First-principles data

O$_2$/β-Mo$_2$N(001) adsorption system, bare surface, coverage 0.69 per nm², reacted: split into 2 × O (on Mo), 1 O-O bond opened / rev-vdW-DF2 (remark: the same calculation in r2SCAN+rVV10 missed its lab check; the surface is metastable, as it has a lower form; other products may be lower) / reaction energy for chemisorption from the gas, with reaction at the surface (negative = exothermic) -6.53 eV
N adatom on H-terminated Si(110), each top Si atom bearing one H, coverage 0.80 per nm², reacted: NH (with H from the surface, on Si) / HSE06-D3//r²SCAN+rVV10 (remark: not checked against measurements; other products may be lower) / reaction energy for chemisorption from the gas, with reaction at the surface (negative = exothermic) -4.49 eV
adsorbed W(CO)$_6$ on bare Cu(111), coverage 1.14 per nm², reacted: split into WC5O5 (on Cu) and CO (on Cu), 1 W-C bond opened / vdW-DF2 (remark: the same calculation in r2SCAN+rVV10 missed its lab check; other products may be lower) / reaction energy for chemisorption from the gas, with reaction at the surface (negative = exothermic) -0.20 eV
atomic Cl adsorbed on amorphous SiO2 with 4.1 Si-CH3 per nm², coverage 0.69 per nm², reacted: on 1 Si, CH3 came loose from the slab, and in the surface 1 Si-C bond opened / HSE06-D3//r²SCAN+rVV10 (remark: not checked against measurements; one small patch, and a learned potential made the glass; other products may be lower) / reaction energy for chemisorption from the gas, with reaction at the surface (negative = exothermic) -1.15 eV